## non-polar orthorhombic Hf₀.₅Zr₀.₅O₂ (space group Pbcn) co-doped with 12.5 cat.% Ga and 12.5 cat.% Ta, unstressed, disorder represented by a single Hf₁₂Zr₁₂Ga₄Ta₄O₆₄ quasirandom cell
PBEsol results
remark: not checked against measurements
shortest cell edge in the pseudocubic setting: 4.880 Å
intermediate axis length of the pseudocubic unit cell: 5.134 Å
longest pseudocubic lattice constant: 5.658 Å

## face-centered cubic iridium, vacancy-assisted diffusion of substitutional cobalt on iridium sites, path: the lowest for long-range travel
RPBE results
migration energy ΔEm: 2.11 eV